Calculated properties

Rb2NaMnF6, thin film exposing the (100) face, about 12 Å thick, with Br for the outermost F / GGA-PBEsol / calculated band gap 0.00 eV
CsRb4Br5 (space group I4/mmm), (100) surface, 9.8 Å film / r²SCAN / surface energy 0.21 J/m2
ordered Ta0.8Nb0.2C (space group I4/m), (001) slab, 8.9 Å film / HSE / work function 3.42 eV
Mg3Ir2PtIn3 (space group P-62m) / OFR2 / density of states within about 0.4 eV of the Fermi level 0.426 states/eV per atom